Simulation summary

With r²SCAN+rVV10, we obtain for AuSb2As2 (space group C2/m) an electrons per atom (filled shells, As 4s) of 1.8, a band centre from the Fermi level (filled shells, As 4s) of -10.80 eV, an electrons per atom (filled shells, As 4p) of 3.5 and a band centre from the Fermi level (filled shells, As 4p) of -3.37 eV.

With r²SCAN+U+rVV10, we obtain for Mn2Sb3O5I3 (space group No. 2) a nearest neighbours (Sb–O) of 1.98 Å, a nearest neighbours (Mn–O) of 2.05 Å and a nearest neighbours (Mn–I) of 2.94 Å.

Calculations on C12H26Br2N2O2 (space group No. 2) with r²SCAN+rVV10 yield a gap slope with pressure of 215 meV/GPa, a calculated gap slope with log volume of -2.37 eV, a calculated least direct gap slope with log volume of -2.37 eV and a hydrostatic bulk modulus of 11.0 GPa.

With r²SCAN, we obtain for SmRh2Si2 (space group No. 139) a states at the Fermi level per eV per atom of its element (Sm 5d) of 0.73, a states at the Fermi level per eV per atom of its element (Rh 4d) of 0.41 and a states at the Fermi level per eV per atom of its element (Si 3p) of 0.26.